First-principles data

η′-Cu6Sn5, (20-1) surface plane by r2SCAN meta-GGA => surface formation energy 0.83 J/m²
Al3 Mn1 Ni4 (R-3m) by r2SCAN meta-GGA => calculated E_g 0.00 eV
PdGe2 (Pnnm) by r2SCAN meta-GGA => B_0 113 GPa
Mg1 Ru2 Si1 (Fm-3m) by r2SCAN meta-GGA => E_f -0.36 eV atom⁻¹
Cu5S4 (I-42m), (101) surface by RPBE => surface formation energy 0.24 J/m²
FeCo4Ga3 (P4/mmm) by r2SCAN meta-GGA => E_f -0.20 eV atom⁻¹
B (Pnnm), Ni on B's site by the study of a defect (r2SCAN, against HSE06's band edges) => formation energy of the defect with the Fermi level at mid-gap, under growth conditions that favour it 1.79 eV
Cu1 Ge16 Hf15 (Cm) by DFT (PBEsol) => modulus of elasticity in shear 58 GPa, Young's modulus 152 GPa